Computed values

With r²SCAN, we obtain for Ga at the Σ5 (210)[001] symmetric tilt grain boundary in fcc Ag (substituting for Ag 2.2 Å from the boundary plane, one solute atom per 0.75 nm²) (remark: this method missed its lab check) a dopant or impurity segregation energy, bulk Ag substitutional site as zero (negative if trapped) of -0.28 eV.